Simulation summary

With r2SCAN, we obtain for ilmenite-type calcium metaplumbate in R3̄ a volume of 14 Å³/atom.